First-principles data

With PET-MAD-S 1.6 (machine-learned potential), we obtain for rhombohedral CsNa2Sb in R-3m (remark: without LO-TO splitting) an ω_max(Γ) of 174 cm^-1.
Calculations on rhombohedral Sc2SnSb in R-3m with DFT (r2SCAN) (remark: without LO-TO splitting) yield an ω_max(Γ) of 237 cm^-1.
Calculations on ε1-Cu3Ge in Pmmn (-0.75% biaxial strain in the (001) plane) with PET-OMat-S (machine-learned potential) (remark: without LO-TO splitting) yield an ω_max(Γ) of 243 cm^-1.
Calculations on monoclinic AlSBr in C2/m with BEEF-vdW (remark: without LO-TO splitting) yield an ω_max(Γ) of 493 cm^-1.
Calculations on orthorhombic Y4AsTe3 in Cmmm with DFT (PBEsol) (remark: without LO-TO splitting) yield an ω_max(Γ) of 214 cm^-1.
Calculations on rhombohedral Sr2LaTaO6 in R-3 with DFT (r2SCAN) (remark: without LO-TO splitting) yield an ω_max(Γ) of 777 cm^-1.
Calculations on trigonal Pt3SeS5 in P3m1 with r²SCAN+D3(BJ) (remark: without LO-TO splitting) yield an ω_max(Γ) of 343 cm^-1.
With DFT (PBEsol), we obtain for rhombohedral SrTlB2O6 in R-3 (remark: without LO-TO splitting) an ω_max(Γ) of 1230 cm^-1.